As-doped a-Ti₀.₃₃Si₀.₆₇/Si contact (sample 2, dopant on Si site 1 in plane 2, with 4 Si neighbors) | PET-MAD (a learned potential, unrelaxed) | dopant segregation energy referenced to the bulk: -0.293 eV
Ge-site Se impurity in the amorphous overlayer of Ti₀.₅₀(Si,Ge)0.50/Si₀.₅Ge₀.₅ contact sample #3 (site #2, neighbors Ti ×4, Ge ×2, Si ×1) | PET-MAD (a learned potential, unrelaxed) | dopant segregation energy referenced to the bulk: -1.94 eV